Computed values

Q: What does AM05 give for HfSnGe$_3$SiN$_8$ (Pm)?
A: The formation energy referenced to the Pm phases of Sn$_2$Ge$_3$SiN$_8$ and Hf$_2$Ge$_3$SiN$_8$ is 1.298 meV per atom.